Calculated properties

Co4NiCu (P3m1, #156) | r²SCAN | density of states N(E) averaged over approximately E_F ± 0.2 eV: 0.750 states/eV per atom | spin polarisation of the electronic states near the Fermi level: -64.31 % | largest local magnetic moment (spin contribution): 1.908 μB
TaPd3Si5 (Imm2, #44) | mBEEF | density of states N(E) averaged over approximately E_F ± 0.2 eV: 0.399 states/eV per atom
MgIr2Sn2 (P4/nmm) | WC (remark: doubtful) | density of states N(E) averaged over approximately E_F ± 0.2 eV: 0.315 states/eV per atom
Fe4Ga3Ge (R3, #146) | optPBE-vdW | density of states N(E) averaged over approximately E_F ± 0.2 eV: 0.838 states/eV per atom | spin polarisation of the electronic states near the Fermi level: -47.61 % | largest local magnetic moment (spin contribution): 1.805 μB